formula & space group & system & method & remark & result \\
\hline
hydroxylated ($\bar{1}$11) face of monoclinic-phase HfO$_{2}$ bearing 2.3 terminal and 2.3 bridging OH groups per square nanometer & - & I atom (in HfI3; bonded to Hf) of the adsorbed product of the step O-H* + HfI4 → O-HfI3* + HI, adsorbed at an areal density of 0.76/nm² & r2SCAN ΔSCF on r2SCAN+rVV10 geometries & not checked against measurements; the product may have lower forms & core-level I 3d5/2 binding-energy shift (relative to I bonded to Hf in gaseous HfI4) -2.25 eV; initial-state part of the I 3d5/2 shift (relative to I bonded to Hf in gaseous HfI4) -1.45 eV; final-state (screening) part of the I 3d5/2 shift (relative to I bonded to Hf in gaseous HfI4) -0.80 eV \\
bilayer of WSSe (S-W-Se from the bottom) on MoSSe (S-Mo-Se from the bottom) with its upper layer shifted 5/12 of the cell's long diagonal from AbA AcA stacking & - & sites lettered from the bottom, anions in capitals, strained to a common lattice, AbA BaB is at 1/3 & r2SCAN+rVV10 & not checked against measurements & energy relative to AbA BaB stacking 9.69 meV per unit cell; interlayer spacing between the facing atomic planes 3.261 Å; electrostatic potential step (vacuum above minus below) 1416.4 mV \\
alpha-quartz SiO2 & P3221 & P on Si's site, net spin 0 μB at charge +1 and 1 μB at charge 0 & HISS & one charge is never the lowest (negative U); the carrier changes its orbital on the way; such barriers missed their lab check, and real ones can be far lower & classical capture barrier from the configuration-coordinate curves (hole capture at charge 0) 1.48 eV \\
clean NiAl(110) & - & Si atom (bonded to 4 O, and to Ni of the surface) of intact adsorbed Si(OEt)4, adsorbed at an areal density of 1.08/nm² & r2SCAN+rVV10 & partly dissociated, with a bond stretched by over 18% & shortest bond length Si-O 1.66 Å; longest bond length Si-O 1.95 Å; bond length Si-Ni (to the surface) 2.21 Å; height above the adsorbate-free surface's top heavy atom 2.0 Å \\
gaseous Ir(MeCp)(chd) & - & name: (1,3-cyclohexadiene)(methylcyclopentadienyl)iridium & PBE0-D3(BJ)//ωB97X-D3(BJ) & not checked against measurements; the ion is at best metastable & adiabatic electron affinity (the anion is rearranged) -0.86 eV; anion vertical detachment energy (the anion is rearranged) 1.21 eV \\
gas-phase reaction Al(iPr)3 → Al(iPr)2 + iPr & - & - & a collision-limit estimate on PBE0-D3(BJ) & not checked against measurements & log10 of an upper bound on the high-pressure rate constant in s⁻¹ (200 °C) -10.7; log10 of an upper bound on the high-pressure rate constant in s⁻¹ (300 °C) -5.4; log10 of an upper bound on the high-pressure rate constant in s⁻¹ (400 °C) -1.6 \\
gaseous RuF2(OH) & - & name: difluoro(hydroxo)ruthenium & ωB97M-V//ωB97X-D3(BJ) & not checked against measurements; a ground state's spin is unsure & adiabatic electron affinity 2.42 eV \\
orthorhombic Rb$_{5}$Cd$_{2}$Tl$_{11}$ & No. 38 & r2SCAN-optimized geometry with lattice parameters a < c < b & DFT (r2SCAN) & - & ballistic conductance per area (across the (111) plane) 0.202 ×10¹⁵ S/m² \\
gas-phase dissociative ionization e⁻ + Hf(tBu)(OMe)3 → Hf(tBu)(OMe)2 + OCH3⁺ (rearranged) + 2 e⁻ & - & - & B2GP-PLYP-D3(BJ)//ωB97X-D3(BJ) & not checked against measurements & thermochemical threshold energy at 0 K 12.65 eV \\
aqueous species Fe(C$_{3}$H$_{4}$N$_{2}$)(OH)(H$_{2}$O)$_{4}$²⁺ & - & octahedral, sextet, ligand bound by 1 ring N, protonated at ring N; ligand, in any protonation state: pyrazole & ωB97M-V/SMD//B3LYP-D4 with no outer waters & - & intrinsic atomic orbital charge on Fe 1.89 e; intrinsic atomic orbital charge on the pyrazole ligand 0.18 e; mean intrinsic atomic orbital charge per water ligand 0.12 e; intrinsic atomic orbital charge on the hydroxide ligand -0.55 e; intrinsic atomic orbital charge on the most positive H 0.446 e; spin population on Fe 4.29 \\
MoO$_{2}$Br$_{2}$/CH$_{3}$OH thermal ALD process for Mo on Mo(110) & - & doses: 10 Pa for 2 s then 100 Pa for 10 s, with 5 s purges & a mean-field microkinetic model on rev-vdW-DF2 (worse than guessing on published processes) & this model missed its lab check; saturation is unsure, as dense layers rebuild the surface; no growth of Mo; that may be false, as this functional puts deposition too far uphill & net Mo growth per cycle (100 °C) 0.00 atoms/nm²; net Mo growth per cycle (200 °C) 0.00 atoms/nm² \\
3-atom Ag nanocluster on a single-layer 1T-HfS$_{2}$ nanosheet & - & not reacted with the substrate & r2SCAN+rVV10 & this method missed its lab check & energy of the heaped or upright form less the flat-lying form -0.34 eV \\
In(OH)F(H$_{2}$O)–OIn(OH)$_{2}$(H$_{2}$O) + H2O (aqueous In–O cleavage, In$_{2}$O$_{3}$ cluster model) & - & hydrolysis in pure water, 3 additional explicit water molecules & LC-ωPBE-D3(BJ)/SMD//B3LYP-D4 & this method missed its lab check; the change with temperature is unreliable; the metal has fewer neighbors than in many solids, so may react far more easily than its film; the metal may hold too few waters; ωB97M-V's barriers on metals are below measured ones; forms with a further bridge, which can be much lower, were left out & log10 of the Eyring rate per bond in s⁻¹ (80 °C, in pure water) 5.9; log10 of the Eyring rate per bond in s⁻¹ (160 °C, in pure water) 7.1 \\
amorphous Al$_{2}$O$_{3}$ surface bearing 7.2 OH groups per nm² & - & inhibitor layer of benzoic acid (bound by PhCOOH + OH* → C7H5O2* + H2O), supercell area of 1.11 nm² & ωB97M-V//r2SCAN+rVV10 & r2SCAN+rVV10 missed its lab check on layers' densities and losses; one patch of a glass that a learned potential made; the slab has a lower form & reaction energy per added molecule (from 0 to 0.9 per nm²) -0.97 eV; reaction energy per added molecule (from 0.9 to 1.8 per nm²) -0.98 eV; reaction energy per added molecule (from 1.8 to 2.7 per nm²) -0.64 eV; reaction energy per added molecule (from 2.7 to 3.6 per nm²) -0.47 eV; reaction energy per added molecule (from 3.6 to 4.5 per nm²) -0.85 eV; reaction energy per added molecule (from 4.5 to 5.4 per nm²) 0.80 eV \\
regular network Zn-O bond near the interface of a-In$_{3}$GaZn$_{2}$O$_{8}$ with an a-Al$_{2}$O$_{3}$ overlayer & - & 0.6 Å into the amorphous In3GaZn2O8 from interface 2, total charge 0, reaction: Zn-O + H2 → Zn-H + H-O & HISS & one path at one site in one model; may include a change elsewhere in the stack; the reactants have a lower arrangement; not checked against measurements & forward barrier 0.17 eV; reaction energy (final less initial state) -0.99 eV \\
O vacancy that has trapped two H in amorphous In–Ga–Zn oxide of composition In:Ga:Zn = 2:3:1 & - & - & HISS & a learned potential made the glass; not checked against measurements & standard deviation over sites of the lowest single-hop barrier (charge 0, from two H on metals to one H on metal and a hydroxyl) 0.69 eV \\
amorphous InGaZnO_x (In/Ga/Zn molar ratio 3/1/1) & - & O atom (neighbours Ga at 1.85 Å (which has 5 O), Zn at 2.06 Å (5 O), In at 2.11 Å (4 O), In at 2.20 Å (6 O); 3.52 Å from the defect) at an O vacancy holding one H (charge 0; as H on metal; the missing O was bonded to 3 In; nearest metals In at 2.0 Å, In at 2.1 Å, In at 2.1 Å, Ga at 3.5 Å and In at 3.8 Å) & LAK on r2SCAN geometries & not checked against measurements; a learned potential made the glass; it may ionize in a larger cell; this form is never the stable one in HSE06 & isotropic ¹⁷O hyperfine coupling -103 MHz; principal ¹⁷O hyperfine value (smallest in size) -88.0 MHz; principal ¹⁷O hyperfine value (middle in size) -88.0 MHz; principal ¹⁷O hyperfine value (largest in size) -133 MHz \\
interstitial H near the interfaces of the HfO$_{2}$/SiO$_{2}$ stack on Si(110) & - & 2.7 Å into the amorphous SiO2 from interface 4, the lower (110) face of Si against SiO2, bonded to 1 O at charge +1, bonded to 1 H at charge -1 & TASK & one site in one model; a metastable level in HSE06; the defect moves or rebonds away from this site; its depth differs with its charge; the same calculation in HSE06 missed its lab check & transition level above valence band of Si (+1/0) 0.09 eV \\
HfI$_{4}$ on the hydroxylated ($\bar{1}$11) facet of monoclinic-phase ZrO$_{2}$ bearing 4.5 bridging OH nm⁻² & - & non-dissociative adsorption, θ = 0.75 nm⁻² & r2SCAN+rVV10 & a bond of the surface opens & deformation energy of the surface 2.21 eV; deformation energy of the adsorbate 2.14 eV; interaction energy of the deformed adsorbate and surface -7.65 eV; nonlocal dispersion term of the adsorption energy -0.76 eV; zero-point energy change on adsorption 0.02 eV; highest harmonic wavenumber of the adsorbate 169 cm-1 \\
aqueous [Ce(NH2O)(H2O)6]²⁺ & - & dodecahedral, doublet, ligand bound by 1 O on N and 1 amine N; ligand, in any protonation state: hydroxylamine & ωB97M-V/SMD//B3LYP-D4 with 12 explicit outer waters & - & total intrinsic atomic orbital charge on the outer waters 0.34 e \\
Mo((CH3)3CN)2(CH3NCH2)(N(CH3)2) adsorbed on Si-terminated hexagonal MoSi2(10-11) & - & - & r2SCAN+rVV10//rev-vdW-DF2 & the same calculation in rev-vdW-DF2 missed its lab check & formation energy (against Mo(s), CH4(g), NH3(g) and H2(g)) 9.10 eV \\
a 5-atom Pt cluster on bare GaN(10-10) & - & lowest flat-lying form & r2SCAN+rVV10 & - & shortest Pt-Pt distance within the cluster 2.52 Å; shortest distance to a surface N atom 1.97 Å; net Bader charge on the cluster -0.64 e; net Hirshfeld spin moment on the cluster 0.2 μB; adhesion energy against the free cluster frozen in this shape (positive if bound) 12.17 eV \\
O vacancy close to the GaN(1$\bar{1}$00)/SiO$_{2}$ interface & - & z = 5.4 Å into a-SiO$_{2}$ (z = 0 at interface 2), bonding neighbors: 2 Si & TASK & one site in one model; the same calculation in HSE06 missed its lab check & effective correlation energy U (charge +1) -0.86 eV \\
amorphous Ga-Zn-O (Ga:Zn = 2:1) containing one interstitial O$_{2}$ molecule & - & E$_{F}$ = E$_{C}$, O$_{2}$ gas reference, site bordering a void, molecular O$_{2}$ with S = 1 for q = 0, O–Zn bond length 2.34 Å, other O without metal bonds & DFT (r2SCAN) & a learned potential made the glass; not checked against measurements, and a related check on crystals missed; without dispersion; one site in one model; includes a lasting rearrangement of the glass & formation energy (charge 0) 0.74 eV \\
amorphous InGaZnO_x (In/Ga/Zn molar ratio 5/1/6) & - & Ga atom (neighbours O at 1.82, 1.82 and 1.82 Å; H at 1.66 Å; nearest metal Zn at 3.10 Å; 1.66 Å from the defect) at an O vacancy holding two H (charge 0; as two H on metals; the missing O was bonded to 2 In and 1 Ga; nearest metals Ga at 1.8 Å, In at 2.1 Å, Zn at 3.0 Å, In at 3.2 Å and Zn at 3.4 Å) & DFT (r2SCAN) & such values missed their lab check; a learned potential made the glass; includes a lasting rearrangement of the glass; the sign means little, as η is near 1 & quadrupole coupling C_Q of ⁷¹Ga 13.9 MHz; field-gradient asymmetry η 0.92 \\
gas-phase reaction SiI3OCH(CH3)2 → CH3CHCH2 + SiI3OH & - & - & rev-vdW-DF2//PBE0-D3(BJ) & not checked against measurements & reaction enthalpy at 298 K 70.6 kJ/mol \\
MeSH adsorbed on W(110), with half a layer of O in threefold hollows (2×1) & - & coverage 0.88 per nm², reacted: split into CH3S (on W) and H (on W), 1 S-H bond opened & RPBE & not checked against measurements; other products may be lower & reactive adsorption energy from the gas (negative if exothermic) -1.43 eV \\
clean Ru(0001) surface & - & surface Ru atom (bonded to 9 Ru, and to C and Co of the adsorbate; 0.1 Å above the adsorbate-free surface's top heavy atom; one of 2 alike) beside intact adsorbed CoCp(CO)2, adsorbed at an areal density of 0.99/nm² & RPBE ΔSCF on r2SCAN+rVV10 geometries & its lab check passed, but had no case like this; at best metastable, as a reacted form is lower & core-level Ru 3d5/2 binding energy (from the Fermi level, calibrated to one measured line) 279.72 eV; core-level Ru 3d5/2 binding-energy shift (relative to the substrate's own line) -0.27 eV \\
clean (10$\bar{1}$0)-oriented AlN surface & - & reaction GaCl3(g) → GaCl2* + Cl* (dissociative adsorption; GaCl2 goes to the N atom and Cl to the Al atom) at two bonded surface atoms (bare Al and bare N), surface supercell of 1.23 nm² & ωB97M-V//r2SCAN+rVV10 & r2SCAN+rVV10 missed its lab check on barriers; a higher saddle may lie on the way; the saddle covers only a later part of the step; the saddle may be that of another motion & activation barrier (from the adsorbed state) 0.09 eV; transition-state energy (relative to the separated reactants) -3.91 eV; reverse barrier 0.26 eV \\
breaking of the Ge-Si bond in a cluster model of SiGe, Ge(GeH$_{3}$)(SiH$_{3}$)(OH)-SiH$_{3}$, on reaction with HF in the aqueous phase & - & with 3 extra water molecules treated explicitly, 1 mol L⁻¹ etchant, direct pathway involving no adduct & ωB97M-V/C-PCM//B3LYP-D4 & this method missed its lab check; the change with temperature is unreliable; ωB97M-V's barriers for Ge and SiGe are far above those from measured etch rates & log10 of the Eyring rate per bond in s⁻¹ (80 °C, 1 mol/L of etchant) -13.2 \\
gas-phase ion-pair formation e⁻ + InMe(SiH3) → InMe⁺ + SiH3⁻ + e⁻ & - & - & PBE0-D3(BJ)//ωB97X-D3(BJ) & not checked against measurements & thermochemical threshold energy at 0 K 7.12 eV \\
clean Pt(111) surface & - & MoCl5 adsorbed on a full inhibitor layer of ethanol (bound by EtOH → C2H5O* + ½ H2; 4.2 per nm²), supercell area of 1.67 nm² & rev-vdW-DF2//r2SCAN+rVV10 & not checked against measurements; the reference layer relaxed to a lower form & molecular adsorption energy (negative if bound) -0.79 eV \\